DFT results

With PET-OMat-S (machine-learned potential), we obtain for SrWO4 (Cmc21) a volume of 14 Å³ per atom. With SCAN+rVV10, we obtain for a neutral As vacancy (site 4 of 4) in HgGa4As4S (Cm) (30-atom cell, from the pure elements) (remark: doubtful: it includes the strain energy of another functional's geometry) a formation energy of 3.6 eV. With r²SCAN, we obtain for Ge substituting for As (site 7 of 7) in In5Ga2As7 (P1) (1 in 14) a substitution energy of 1.4 eV. With HSE06, we obtain for the Ca2Zn2SiGe(11-20) surface (P-6m2, #187) (4.2 Å thick film) a calculated band gap of 0.4 eV. With r²SCAN, we obtain for a Sb substitutional on B in hexagonal magnesium boron nitride (1 in every 6 substituted) a lattice constant a of 3.571 Å, a lattice constant c of 16.19 Å, a mean distance from the doped site to its 2 nearest neighbours of 1.957 Å and a change in volume per atom of 3.123 %. With HSE06, we obtain for Zr2RuGe2 (P4/mbm) a density of states within about 0.4 eV of the Fermi level of 0.286 states/eV per atom. With LDA, we obtain for the Sc2AgGa2(010) surface (C2/m, #12) (8.5 Å thick film) a work function of 4.2 eV. Calculations on Rb3SF (Pm-3m) with PBEsol yield a longitudinal speed of sound in a polycrystal of 3.399 km/s, a transverse speed of sound in a polycrystal of 1.909 km/s and an elastic Debye temperature of 205.3 K. With r²SCAN, we obtain for the neutral Zn vacancy (site 3 of 3) in Ca2Zn4Ga3Si (P-4m2, #115) (supercell of 30 atoms) a density of states within about 0.4 eV of the Fermi level of 0.284 states/eV per atom. With r²SCAN+rVV10, we obtain for LiPtSn (F-43m, #216) a density of states within about 0.4 eV of the Fermi level of 0.436 states/eV per atom. Calculations on a P substitutional on S (next to 1 Bi and 2 Sc) in ScBi2S4Cl (C2/m, #12) (1 in every 12 substituted) with TASK yield a calculated widest gap near the Fermi level of 2.432 eV and a calculated gap between filled and empty levels of 0.000 eV. With HSE06, we obtain for a Mg substitutional on In in Cu2In (Fd-3m, #227) (1 in every 8 substituted) (remark: doubtful) a density of states within about 0.4 eV of the Fermi level of 0.294 states/eV per atom.